Calculated properties

[DFT (r2SCAN)] BaAuScS3 in P21/m: shortest Au–S distance = 2.50 Å, shortest Sc–S distance = 2.56 Å, shortest Ba–S distance = 3.12 Å
[r2SCAN+rVV10] NiRhTe4 in C2/m: CIELAB lightness L* = 81, CIELAB a* = 1, yellowness (b*) = 2, C* = 2